compound, space group, theory, result
Rb2KMg3H9, R-3m, HSE06, computed direct band gap 4.59 eV; computed band gap including spin-orbit coupling 3.93 eV
Co5Ni2Pt, Pmmn, r2SCAN, Fermi-level DOS including spin-orbit effects 0.64 per eV per atom; cohesive energy per atom with spin-orbit coupling (SOC) 4.72 eV atom⁻¹